RPBE on rescaled r2SCAN geometries predicts that decohesion at a (100) layer of tungsten atoms substituting for titanium in cubic TiN (Fm-3m, cubic) (W coverage 2.79 nm⁻², i.e. 1 per 4 surface primitive cells, neutral supercell, 2.12 Å interplanar spacing at the cut, both fracture faces terminated by Ti and N) (remark: not checked against measurements) has a change in the rigid work of separation per W atom (from the pure crystal's) of 0.17 eV, a peak traction (in rigid separation, estimated at r2SCAN's peak opening) of 28.8 GPa and a relative change in the peak traction (from the pure crystal's, estimated at r2SCAN's peak opening) of 6.8 %.